We ran DFT-HSE06 on Sr2CaSSe2 in No. 15 (remark: doubtful: it includes the strain energy of another functional's geometry) and found that its energy of mixing from Sr3SSe2 and Ca3SSe2 in the Immm structure is 12.97 meV/atom.